DFT results

At the DFT (PBEsol) level, a neutral Au antisite on the Pd site (Au<sub>Pd</sub>) (site 5 of 5) in Pd<sub>12</sub>Au<sub>3</sub>Sb [P4/mmm] (supercell size: 32 atoms, reference: pure elements) shows a defect formation enthalpy ΔH<sub>f</sub> of 0.18 eV.
According to DFT (r2SCAN), a neutral O vacancy (V<sub>O</sub>) (site 1 of 3) in keatite (SiO<sub>2</sub>) [P4<sub>3</sub>2<sub>1</sub>2] (supercell of 36 atoms, under silicon-rich conditions) has a defect formation enthalpy ΔH<sub>f</sub> of 1.27 eV.
At the r2SCAN+SOC level, a neutral Sn vacancy (V<sub>Sn</sub>) (next to 6 Ni) in Ni<sub>3</sub>InSn<sub>5</sub> [P6/mmm] (supercell size: 27 atoms, reference: pure elements) (remark: doubtful: it includes the strain energy of another functional's geometry) shows a defect formation enthalpy ΔH<sub>f</sub> of 2.12 eV.
At the r2SCAN+rVV10 level, a neutral Ir antisite on the Sc site (Ir<sub>Sc</sub>) in Sc<sub>2</sub>IrInO<sub>8</sub> [Cmmm] (supercell size: 24 atoms, reference: pure elements) shows a defect formation enthalpy ΔH<sub>f</sub> of 6.32 eV.
According to DFT (r2SCAN), a neutral Pt antisite on the Co site (Pt<sub>Co</sub>) (site 3 of 3) in Fe<sub>6</sub>Co<sub>3</sub>PtNi<sub>2</sub> [Imm2] (supercell size: 36 atoms, reference: pure elements) (remark: doubtful: it includes the strain energy of another functional's geometry) has a defect formation enthalpy ΔH<sub>f</sub> of -0.26 eV.
At the TM level, a neutral Sb vacancy (V<sub>Sb</sub>) (site 3 of 8) in InGa<sub>6</sub>AlSb<sub>8</sub> [P1] (supercell size: 32 atoms, reference: pure elements) (remark: doubtful: it includes the strain energy of another functional's geometry) shows a defect formation enthalpy ΔH<sub>f</sub> of 2.69 eV.
At the DFT-LDA level, a neutral Ir vacancy (V<sub>Ir</sub>) in Mg<sub>2</sub>IrSi<sub>2</sub> [P4/mbm] (supercell size: 40 atoms, reference: pure elements) shows a defect formation enthalpy ΔH<sub>f</sub> of 3.93 eV.
According to hybrid DFT (HSE06), a neutral S antisite on the Br site (S<sub>Br</sub>) in NaSO<sub>2</sub>Br [P2<sub>1</sub>/m] (supercell size: 30 atoms, reference: pure elements) (remark: doubtful: it includes the strain energy of another functional's geometry) has a defect formation enthalpy ΔH<sub>f</sub> of 1.71 eV.
According to DFT (r2SCAN), a neutral Al vacancy (V<sub>Al</sub>) (site 1 of 3) in Ga<sub>2</sub>Al<sub>3</sub>As<sub>4</sub>Sb [Imm2] (supercell size: 30 atoms, reference: pure elements) has a defect formation enthalpy ΔH<sub>f</sub> of 4.32 eV.
At the DFT (r2SCAN) level, a neutral N interstitial in RhCu2Al3 [P-3m1] (36-atom cell, from the pure elements) shows a defect formation enthalpy ΔH<sub>f</sub> of 0.96 eV.
According to PET-OMat-S (machine-learned potential), a neutral Al vacancy (V<sub>Al</sub>) in Ti<sub>2</sub>Al [I4/mmm] (supercell of 27 atoms, under titanium-rich conditions) has a defect formation enthalpy ΔH<sub>f</sub> of 1.19 eV.
According to DFT-LDA, a neutral Si-on-Ge antisite in Pt5NiGeSi2 [C2] (36-atom cell, from the pure elements) (remark: doubtful: it includes the strain energy of another functional's geometry) has a defect formation enthalpy ΔH<sub>f</sub> of -0.78 eV.
At the DFT (PBEsol) level, a neutral Sc vacancy (site 1 of 2) in Sc4SnC2Sb [P-6m2] (32-atom cell, from the pure elements) (remark: doubtful) shows a defect formation enthalpy ΔH<sub>f</sub> of 5.11 eV.
At the r2SCAN+D3(BJ)-ATM+SOC level, a neutral Al vacancy in LaPd5Al2 [I4/mmm] (32-atom cell, from the pure elements) (remark: doubtful: it includes the strain energy of another functional's geometry) shows a defect formation enthalpy ΔH<sub>f</sub> of 2.60 eV.
At the rev-vdW-DF2 level, a neutral Si vacancy (V<sub>Si</sub>) in MgCu<sub>6</sub>Si<sub>2</sub> [P4/mmm] (supercell size: 36 atoms, reference: pure elements) (remark: doubtful: it includes the strain energy of another functional's geometry) shows a defect formation enthalpy ΔH<sub>f</sub> of 0.53 eV.
According to hybrid DFT (HSE06), a neutral Ta antisite on the Hf site (Ta<sub>Hf</sub>) (site 2 of 3) in Hf<sub>5</sub>Ta<sub>2</sub>C<sub>7</sub> [P-1] (supercell size: 28 atoms, reference: pure elements) (remark: doubtful: it includes the strain energy of another functional's geometry) has a defect formation enthalpy ΔH<sub>f</sub> of 0.69 eV.
According to DFT (PBEsol), a neutral Cu antisite on the Zr site (Cu<sub>Zr</sub>) in HfZr<sub>2</sub>Cu [P4/mmm] (supercell size: 32 atoms, reference: pure elements) has a defect formation enthalpy ΔH<sub>f</sub> of 0.86 eV.
According to DFT (r2SCAN), a neutral interstitial N atom (N<sub>i</sub>) in Hf<sub>2</sub>TaNbC<sub>4</sub> [I4/mmm] (supercell size: 32 atoms, reference: pure elements) has a defect formation enthalpy ΔH<sub>f</sub> of 3.55 eV.
At the hybrid DFT (HSE06) level, a neutral Mo vacancy in MoRh7 [Fm-3m] (32-atom cell, Mo-rich) (remark: doubtful: it includes the strain energy of another functional's geometry) shows a defect formation enthalpy ΔH<sub>f</sub> of 1.71 eV.
At the DFT (PBEsol) level, a neutral W interstitial in V2WMoS8 [P-6m2] (36-atom cell, from the pure elements) (remark: doubtful: it includes the strain energy of another functional's geometry) shows a defect formation enthalpy ΔH<sub>f</sub> of 1.01 eV.
At the DFT (PBEsol) level, a neutral Ge vacancy (site 3 of 4) in Y3Mn2Ge7 [P2/m] (24-atom cell, from the pure elements) shows a defect formation enthalpy ΔH<sub>f</sub> of 2.07 eV.
At the TM level, a neutral S antisite on the Pt site (S<sub>Pt</sub>) (next to 3 S and 3 Se) in SnPt<sub>3</sub>S<sub>4</sub>Se<sub>4</sub> [Cm] (supercell size: 36 atoms, reference: pure elements) (remark: doubtful: it includes the strain energy of another functional's geometry) shows a defect formation enthalpy ΔH<sub>f</sub> of 2.28 eV.
According to r2SCAN+rVV10, a neutral Pt antisite on the Ni site (Pt<sub>Ni</sub>) (next to 4 Co, 4 Ni and 4 Pt) in Co<sub>3</sub>Pt<sub>2</sub>Ni<sub>3</sub> [P-4m2] (supercell size: 32 atoms, reference: pure elements) (remark: doubtful: it includes the strain energy of another functional's geometry) has a defect formation enthalpy ΔH<sub>f</sub> of -0.11 eV.
According to DFT (r2SCAN), a neutral Mo vacancy (3-fold site) in TaNbMo2C3 [R3m] (28-atom cell, from the pure elements) has a defect formation enthalpy ΔH<sub>f</sub> of 1.90 eV.
At the DFT (PBEsol) level, a neutral Au antisite on the Ag site (Au<sub>Ag</sub>) in Au<sub>5</sub>Ag<sub>2</sub> [P-1] (supercell of 28 atoms, under silver-rich conditions) shows a defect formation enthalpy ΔH<sub>f</sub> of 0.16 eV.
According to hybrid DFT (HSE06), the neutral Se self-interstitial (Se<sub>i</sub>) in Pb<sub>3</sub>SSe<sub>2</sub> [C2/c] (supercell size: 36 atoms, reference: pure elements) has a defect formation enthalpy ΔH<sub>f</sub> of 1.58 eV.
At the MACE-MPA-0 (machine-learned potential) level, a neutral Co vacancy in Mn2Fe2Co2GaAl [P-4m2] (32-atom cell, from the pure elements) shows a defect formation enthalpy ΔH<sub>f</sub> of 1.31 eV.
According to DFT (r2SCAN), a neutral Mo vacancy (V<sub>Mo</sub>) (site 1 of 3) in Mo<sub>4</sub>NiCuAl<sub>10</sub> [Pmmm] (supercell size: 32 atoms, reference: pure elements) has a defect formation enthalpy ΔH<sub>f</sub> of 2.00 eV.
At the DFT-LDA level, a neutral Pb vacancy (V<sub>Pb</sub>) (site 1 of 2) in Pb<sub>6</sub>S<sub>5</sub>Te [C2/m] (supercell size: 36 atoms, reference: pure elements) shows a defect formation enthalpy ΔH<sub>f</sub> of 2.12 eV.
According to DFT (PBEsol), a neutral La antisite on the Cu site (La<sub>Cu</sub>) in LaY<sub>2</sub>Cu<sub>2</sub>Al<sub>7</sub> [C2/m] (supercell size: 36 atoms, reference: pure elements) has a defect formation enthalpy ΔH<sub>f</sub> of 3.10 eV.
At the r2SCAN+SOC level, a neutral P vacancy (V<sub>P</sub>) (next to 3 Cu) in Sr<sub>2</sub>NiCuP<sub>2</sub> [P-6m2] (supercell size: 24 atoms, reference: pure elements) shows a defect formation enthalpy ΔH<sub>f</sub> of 3.49 eV.
According to PET-OMat-S (machine-learned potential), a neutral Pd-on-Nb antisite (8-fold site) in Nb8Pd [I4/mmm] (27-atom cell, Pd-rich) has a defect formation enthalpy ΔH<sub>f</sub> of -0.33 eV.